Task: estimate the DD-PBE0 on HSE06 geometries result for the iron-scandium pair (Fe_Ga–Sc_Ga) in wurtzite gallium nitride (charge +1, spin 2, about C1 symmetry, nucleus: Ga with 4 N at 1.93 to 1.99 Å, 3.19 Å from the atom with the most spin) (remark: the isotropic part lacks core polarization).
Answer: isotropic ⁶⁹Ga hyperfine coupling a 15.7 MHz and axial ⁶⁹Ga hyperfine coupling b (A∥ = a + 2b) 1.52 MHz